Computed values

OCHCC(O)O adsorbed on Ir(100) | rev-vdW-DF2 | closest O(ads)–Ir(surf) contact 2.12 angstrom | closest C(ads)–Ir(surf) contact 2.02 angstrom | r_max(O–C), adsorbate-internal bonds 1.41 angstrom | length of the C–H bond in the adsorbed state 1.10 angstrom | longest C–C bond in the adsorbed species 1.50 angstrom